DFT (r2SCAN) gives an O atom (bonded to 2 In and 1 Ga; 2.29 Å from the defect) at an O vacancy (charge +2; the missing O was bonded to 3 In and 1 Zn; nearest metals In at 2.2 Å, In at 2.3 Å, In at 2.6 Å, Zn at 2.7 Å and Ga at 3.1 Å) in amorphous phase of InGaZnO₄ (3 K/ps quench) (remark: such values missed their lab check; a learned potential made the glass) a ¹⁷O quadrupolar coupling constant C_Q of 5.93 MHz and an EFG asymmetry parameter η of 0.40.